DFT results

crystal & space group & system & functional & remark & E$_{vac}$ − E$_{F}$ [eV] \\
\hline
CoMnS$_{3}$(100) surface & P2$_{1}$/m & film 22.6 angstroms in thickness & DFT-r2SCAN & doubtful & 5.6 \\
MoReS$_{3}$Te & Pm & free-standing 2D crystal, 3 monolayers & vdW-DF2 & doubtful & 4.2 \\
Mg$_{4}$YCu$_{2}$(10-11) surface & R-3m & film 12.2 angstroms in thickness & DFT-r2SCAN & - & 3.7 \\
Co$_{2}$Pt$_{2}$NiAl & - & (010)-oriented film, thickness ≈ 7 Å, indices referred to the ordered cell, Cu substituted for the outermost Al & DFT (LDA) & - & 5.1 \\
MgZrPdZn(110) surface & F-43m & film 13.7 angstroms in thickness & DFT-HSE06 & - & 3.9 \\
TiMoTaC$_{3}$(010) surface & C2/m & film 9.3 angstroms in thickness & DFT-r2SCAN & - & 4.1 \\
SbSe$_{2}$ & R-3m & free-standing 2D crystal, 2 monolayers & r2SCAN+rVV10 & doubtful: the result may have an error that comes from the set-up or the analysis & 5.5 \\
ordered MoS$_{1.25}$Se$_{0.5}$Te$_{0.25}$ & - & neutral vacancy on the molybdenum sublattice (next to 5 S and 1 Te) in a sheet, 36 atoms/cell & DFT (LDA) & doubtful & 5.2 \\
Sc$_{2}$Zn$_{3}$Al(10-10) surface & P6$_{3}$/mmc & film 13.6 angstroms in thickness & DFT-PBEsol & - & 3.6 \\
TaNb$_{2}$Mo$_{3}$(010) surface & Cmmm & film 6.9 angstroms in thickness & HISS+SOC & - & 4.9 \\
CsCl-type thorium monoselenide(110) surface & - & film 20.4 angstroms in thickness & HSEsol & - & 2.3 \\
IrNi$_{3}$CuAl$_{5}$(110) surface & P4mm & film 4.1 angstroms in thickness & DFT-PBEsol & - & 4.8 \\
ScZr$_{3}$Ru$_{4}$(10-10) surface & R-3m & film 3.9 angstroms in thickness & DFT-HSE06 & - & 3.4 \\
Pd8Ga2Ge & Immm & (001) surface, 11.4 Å film & DFT-HSE06 & - & 4.7 \\
Ti$_{3}$MoC$_{4}$(11-20) surface & R-3m & film 7.6 angstroms in thickness & rev-vdW-DF2 & - & 4.2 \\
Ti$_{4}$CuBi$_{2}$(101) surface & I4/mcm & film 6.5 angstroms in thickness & DFT-HSE06 & - & 3.7 \\
Ca$_{2}$LaAg$_{2}$Ge$_{2}$(11-20) surface & R-3m & film 11.4 angstroms in thickness & r2SCAN+SOC & - & 3.2 \\
VPdAu(110) surface & I4mm & film 9.7 angstroms in thickness & DFT (LDA) & - & 5.0 \\
FeNi$_{6}$(10-11) surface & R-3 & film 12.3 angstroms in thickness & r2SCAN+rVV10 & - & 4.4 \\
LaAu2Zn2 & I4/mmm & (100) surface, 4.1 Å film & DFT-r2SCAN & - & 3.8 \\
Mg8In3 & C2/m & (100) surface, 14.4 Å film & DFT-PBEsol & - & 3.7 \\
ordered TaW$_{4.5}$Mo$_{0.5}$(10-10) surface & P-3m1 & film 3.9 angstroms in thickness & DFT-PBEsol & - & 4.3 \\
Hf$_{3}$SnSe$_{6}$Te$_{2}$ & Cm & free-standing 2D crystal, 2 monolayers & rev-vdW-DF2 & doubtful & 5.6 \\
AuAsTe & C2/m & (001) surface, 19.7 Å film & mTASK & - & 4.1 \\
MnFe$_{4}$Ni$_{5}$(110) surface & P4/m & film 11.7 angstroms in thickness & DFT-r2SCAN & - & 4.1 \\
TaPdNiTe$_{3}$ & P2$_{1}$/m & free-standing 2D crystal, 1-layer slab & HSE06+D3(BJ) & - & 4.8 \\
Zr2Nb2CN3 & R3m & (11-20) surface, 6.4 Å film & DFT-PBEsol & - & 3.3 \\
Sc$_{2}$NiAl(110) surface & P4/mmm & film 9.1 angstroms in thickness & DFT (LDA) & - & 3.9 \\
PtV$_{2}$Te$_{6}$ & - & chlorine on the tellurium site (next to 1 Pt and 2 V) in a sheet, 1 of 18 replaced & DFT-PBEsol & - & 4.8 \\
Rh$_{4}$NiZn & - & (100)-oriented film, thickness ≈ 13 Å, indices referred to the ordered cell, Pt substituted for the outermost Ni & DFT-PBEsol & - & 5.2 \\
CaCuAl(100) surface & I4/mmm & film 8.6 angstroms in thickness & DFT-PBEsol & - & 3.4 \\
Sr$_{2}$Ga$_{2}$Ge(001) surface & C2/m & film 10.5 angstroms in thickness & r2SCAN+D3(BJ)-ATM & - & 2.7 \\